Simulation summary

We ran evGW0@r2SCAN on Ga₆In₂As₇Sb in Cm, #8 and found that its calculated electronic band gap is 0.87 eV.

When Zn substituting for In (next to 3 As and 1 P) in In4Ga3P3As4 in Cm (1 in 12) is calculated with PET-OMat-S (machine-learned potential), the ΔE_sub is 0.15 eV.